DFT results

Formula, Symmetry, Case, Functional, Remark, Result
4H-SiC, P63mc, "(N_C + V_Si) complex, 4H polytype, charge -1, spin 1, on the hexagonal site of C and the quasi-cubic site of Si, about Cs symmetry, nucleus: Si with 4 C at 1.82 to 1.90 Å, 1.82 Å from the atom with the most spin, mean of 2 alike, the lower in isotropic coupling's size of 2 such", PBEsol on HSE06 geometries, the isotropic part lacks core polarization, A_iso(²⁹Si) 10.4 MHz; anisotropic part b of the silicon-29 hyperfine interaction (where A∥ = a + 2b) 0.05 MHz
NaCl-type MgO with 2 Be substituted for Mg per 16 formula units, -, "one quasi-random cell, (111) film clamped to the lattice of VN, space group P1, pseudocubic axes a ≤ b ≤ c", r²SCAN+rVV10, this method missed its lab check; r2SCAN+rVV10 missed a lab check of how strain shifts anatase's soft mode, frequency of the a-polarised soft phonon 410 1/cm; soft TO mode frequency for E ∥ b 486 1/cm; c-axis soft-mode frequency 410 1/cm; a-axis soft-mode contribution normalized to the a-axis ionic dielectric constant 0.12; soft-mode fraction of the ionic dielectric constant along b 0.13; soft-mode fraction of the ionic dielectric constant along c 0.12
clean W(110), -, "reaction HfCl4 → HfCl3* + Cl* at a full inhibitor layer of 2,2,6,6-tetramethyl-3,5-heptanedione (enol) (bound by Hthd → C11H19O2* + ½ H2; 1.3 per nm²), less one molecule per cell,, surface cell area 1.48 nm²", optB88-vdW//r²SCAN+rVV10, not checked against measurements, "TS energy relative to separated reactants -2.71 eV; E_a from the adsorbed state 0.25 eV; inhibitor-induced shift in transition-state energy (inhibited minus uninhibited surface, each at its best site) -0.26 eV; ΔE_rxn (separated reactants → adsorbed products) -2.79 eV"
clean (001) face of TiSi2 in the C54 structure, -, "C atom (bonded to H and 2 C; one of 4 alike) of intact adsorbed CoCp2, coverage 0.64 × 10¹⁴ cm⁻²", PBEsol ΔSCF on r²SCAN+rVV10 geometries, "its lab check passed, but had no case like this; the thin slab distorts; the surface is metastable, as it has a lower form; partly dissociated, with a bond stretched by over 18%; a charge-transfer final state, so the main line may lie higher", carbon 1s electron binding energy below the Fermi level after calibration against a single experimental peak 283.79 eV